Computed values

According to r²SCAN, monoclinic Ga2In4P3Sb3 in C2, no. 5 has a lattice parameter a of 18.09 Å, a b-axis lattice constant of 6.113 Å and a unit-cell edge length c of 6.070 Å.
According to r²SCAN, germanium-site indium in monoclinic CdGePAs in C2, no. 5 (substituted fraction x = 1/10) has a lattice parameter a of 8.306 Å, a b-axis lattice constant of 11.18 Å, a unit-cell edge length c of 5.827 Å, a mean dopant–neighbour distance over the 4 closest atoms of 2.564 Å and a relative change in mean atomic volume of 1.183 %.
At the r²SCAN level, N substituting for C in Zr2TiC in P-6m2 (1 in 8) shows a lattice parameter a of 3.176 Å, a unit-cell edge length c of 15.69 Å, a mean dopant–neighbour distance over the 6 closest atoms of 2.202 Å and a relative change in mean atomic volume of -0.538 %.
According to r²SCAN, trigonal Ga3NPAs in P3m1, no. 156 has a lattice parameter a of 3.702 Å and a unit-cell edge length c of 18.10 Å.
According to r²SCAN, indium-site gallium in A15 InNb3 (substituted fraction x = 1/8) has a lattice parameter a of 5.290 Å, a mean dopant–neighbour distance over the 12 closest atoms of 2.883 Å and a relative change in mean atomic volume of -0.931 %.
At the r²SCAN level, calcium-site tantalum in cubic AlCa3O in Pm-3m, no. 221 (substituted fraction x = 1/24) shows a lattice parameter a of 4.790 Å, a mean dopant–neighbour distance over the 2 closest atoms of 2.051 Å and a relative change in mean atomic volume of -2.090 %.
At the HSE06 level, germanium-site manganese in thortveitite-type Sc2Ge2O7 in C2/m, no. 12 (substituted fraction x = 1/6) shows a lattice parameter a of 6.463 Å, a b-axis lattice constant of 8.725 Å, a unit-cell edge length c of 4.968 Å, a mean dopant–neighbour distance over the 4 closest atoms of 1.787 Å and a relative change in mean atomic volume of 0.028 %.
At the r²SCAN level, Ca substituting for Sr (site 2 of 2) in Sr3TaAl2O9 in P-3m1 (1 in 9) shows a lattice parameter a of 5.444 Å, a unit-cell edge length c of 6.712 Å, a mean dopant–neighbour distance over the 12 closest atoms of 2.717 Å and a relative change in mean atomic volume of -0.523 %.